Calculated properties

O vacancy near the interface of a-Al2O3 on In2O3(001) in the bixbyite (Ia-3) structure, site 7.2 Å deep in the bixbyite In2O3 layer from interface 2, bound to 4 In atoms by DFT (r2SCAN) (remark: one site in one model; one charge is only metastable; the same calculation in HSE06 missed its lab check) -> +2/+1 ionization level above the VBM of bixbyite In2O3 1.93 eV, +1/0 ionization level above the VBM of bixbyite In2O3 2.07 eV
amorphous multicomponent oxide with In, Ga and Zn cations in a mole ratio of 2:1:2, O atom (bonded to 1 In, 1 Ga and 2 Zn at 1.97 to 2.16 Å), pristine, quenched model 6 by HSE06 on r²SCAN geometries (remark: such values missed their lab check; a learned potential made the glass) -> nuclear quadrupole coupling constant C_Q of ¹⁷O 3.03 MHz
interstitial H near the interface of Al2O3 on cation-terminated In0.5Ga0.5As(001), 4.4 Å into the amorphous Al2O3 from interface 1, the upper cation-terminated (001) face of In0.5Ga0.5As against Al2O3, bonded to 1 O at charge +1, bonded to 1 Al at charge -1 by HISS (remark: one site in one model; one charge is only metastable; not converged with the cell's size; its depth differs with its charge; the same calculation in HSE06 missed its lab check) -> E_t − E_v (+1/0), In0.5Ga0.5As 3.90 eV, E_t − E_v (+1/-1), In0.5Ga0.5As 1.67 eV
CHCHCCH* → C2H2* + CHC* on Al-terminated NiAl(100) by rev-vdW-DF2 (remark: not checked against measurements) -> reaction energy relative to isolated adsorbed species, without coadsorbate interactions 0.16 eV
indium gallium zinc oxide (InGaZnO4) (P2/m, #10), Zn_Ga-Sn_In associate, ordered-cation cell, In site, coordination number 6 (O), d_avg = 2.19 Å, M = 1 μB (q = +1), M = 0 μB (q = 0) by DFT (r2SCAN) (remark: one charge would lose its carrier to a band) -> configuration-coordinate difference ΔQ between the q = +1 and q = 0 equilibrium geometries 0.93 amu^½ Å, peak atomic displacement for the +1/0 charge-state pair 0.05 angstrom
amorphous In-Ga oxide (In:Ga = 1:2), O atom (bonded to 1 In and 2 Ga at 1.83 to 2.09 Å) (the highest in coupling of 3 such), defect-free, quenched sample 6 by HSE06 on r²SCAN geometries (remark: such values missed their lab check; a learned potential made the glass) -> nuclear quadrupole coupling constant C_Q of ¹⁷O 6.08 MHz
adsorbed SiCl4 on the silicon-terminated (10-12) surface of TaSi2 already bearing 6.5 CH3 per square nanometer, 1.53 nm² surface supercell by rev-vdW-DF2 (remark: this method missed its lab check on clean surfaces; the surface itself rearranges) -> adsorption energy E_ads (negative = bound) -0.35 eV, adsorption energy relative to that on the clean surface (positive = destabilized) 0.06 eV
cubic SiC (3C, F-43m) doped with 7.6×10²⁰ cm⁻³ Be (1.56% of the Si sites), neutral impurities periodically arranged on sites of 3m symmetry, undoped crystal's r2SCAN cell dimensions, no spin-orbit interaction by LAK on r²SCAN geometries (remark: not checked against measurements; another form is close in energy, and other methods may prefer it) -> Be character of the CBM 0.3 %, conduction-band-edge spin splitting ΔE_c (minority − majority) 0.001 eV
MoO(OH)Br2/Mo5Si3(110) (Si-terminated) by optB88-vdW//rev-vdW-DF2 (remark: the same calculation in rev-vdW-DF2 missed its lab check; some starts fell apart, so it may be short-lived) -> formation energy taking Mo(s), HBr(g), H2O(g) and H2(g) as the reference states -4.46 eV
hydroxylated h-La2O3(0001) with 10.0 OH/nm², reaction O-H* + LaCp3 → O-La(C5H5)2* + CpH (first ligand exchange), surface cell area 1.20 nm² by transition-state theory on rev-vdW-DF2//r²SCAN+rVV10 (remark: r2SCAN+rVV10 missed its lab check on barriers; a barrierless path may exist; a higher saddle may lie on the way; the products lie above the transition state) -> common logarithm of the rate constant in s⁻¹ for the adsorbed reactant to cross the barrier at 100 °C 5.5, common logarithm of the rate constant in s⁻¹ for the adsorbed reactant to cross the barrier at 200 °C 6.9, common logarithm of the rate constant in s⁻¹ for the adsorbed reactant to cross the barrier at 300 °C 7.8, common logarithm of the rate constant in s⁻¹ for the adsorbed reactant to cross the barrier at 400 °C 8.5
monoclinic hafnium(IV) oxide (P21/c, #14), Si_Hf-Si_Hf associate, total magnetic moment 0 μB for q = -2 and 1 μB for q = -3, metastable configuration at q = -2 by HISS (remark: a lower electronic state was found; one charge is never the lowest (negative U); the pair isn't bound at some charges; the host also self-traps holes; such values missed their lab check) -> vertical emission energy for radiative capture of a hole by the defect in charge state -3 3.67 eV
thermal ALD of Cu on Cu(111) from Cu(acac)2, then (CH3)3CNH2, doses: 10 Pa for 2 s then 100 Pa for 10 s, with 5 s purges, acac: acetylacetonate by a mean-field microkinetic model on optB88-vdW//rev-vdW-DF2 (worse than guessing on published processes) (remark: this model missed its lab check; the precursor already loosens a ligand as it lands; the model has no sink for the precursor's carbon, so any that stays limits growth; no growth of Cu, with solid C favoured; that may be false, as this functional puts deposition too far uphill) -> net areal density of Cu atoms added per cycle at 400 °C 0.00 atoms/nm²